Calculated properties

crystal  space group  theory  heat of formation [eV atom⁻¹]
Sr₂YAgTe₄  P2/m  PBEsol  -1.2